Calculated properties

crystal  space group  case  functional  strong-absorption edge at α = 10 × 10⁴ cm⁻¹ [eV]  R(589 nm) [%]  index of refraction at 589 nm  absorption index k at 589 nm  index of refraction at 193 nm  absorption index k at 193 nm
Zn5HgSe3Te3  P3m1  at 0.5 GPa  PBEsol  2.462  28.94  3.303  0.281  1.629  2.427